First-principles data

[r²SCAN+D3(BJ)-ATM] KCd2InTe2Se2 (space group Fmm2): formation energy = -0.73 eV/atom
[r2SCAN] SrZn2InSi (space group I4mm, tetragonal): calculated density = 5.613 g/cm3, average nearest-neighbor distance = 2.736 Å, lattice constant a = 4.356 Å, cell length c = 11.27 Å, In-site bond length averaged over the 5 nearest neighbours = 2.704 Å
[rVV10] BiSbSeTe2 (space group P2/m, monoclinic): incompressibility = 35 GPa
[HSE06] CsRb2InI6 (space group R3, rhombohedral), at the lattice parameters of CsRb2YI6: calculated minimum direct band gap = 2.871 eV
[r²SCAN+D4] zinc-blende strontium oxide: highest Gamma-point phonon wavenumber of the calculated cell = 426.3 cm⁻¹
[r2SCAN] Zn3Ag3Al2 (space group P-62m, hexagonal): N(E) within ~0.2 eV of EF = 0.314 states/eV per atom
[PBEsol] SrSb (space group P63/mmc, hexagonal): calculated density = 4.814 g/cm3, average nearest-neighbor distance = 3.302 Å, lattice constant a = 5.059 Å, cell length c = 6.517 Å, Sr-site bond length averaged over the 6 nearest neighbours = 3.345 Å
[OFR2] GdIr2Ga2 (space group I4/mmm, tetragonal): N(E) within ~0.2 eV of EF = 0.497 states/eV per atom, spin polarization P close to the Fermi level = -10.90 %, max. atomic spin moment ms = 6.682 μ_B
[LDA] MgAg4Sn (space group F-43m, cubic): volume = 18.4 Å³ per atom
[PBEsol] HgMg3STe3 (space group Amm2, orthorhombic): conduction-band effective mass = 0.10 m0
[PBEsol] Mn2Ru4Al3In3 (space group I4/mmm, tetragonal): incompressibility = 157 GPa
[r2SCAN] In2Al3As3P2 (space group R3m, rhombohedral), (0001) plane strained biaxially by +0.5% (remark: without LO-TO splitting): highest phonon wavenumber at q = 0 (without LO–TO splitting) = 448 cm⁻¹
[MS2] TiRuPtAl (space group F-43m, cubic): volume = 14.2 Å³ per atom
[LDA] Na4Au2PBi (space group Amm2): lowest Γ-point phonon frequency excluding acoustic modes (imaginary reported as negative) = 42.77 cm⁻¹
[HSE06] Bi2Se5 (space group Fdd2, orthorhombic): calculated band-gap energy = 1.01 eV
[r²SCAN+SOC] TlAsSe2 (space group R3m, rhombohedral): formation energy = -0.20 eV/atom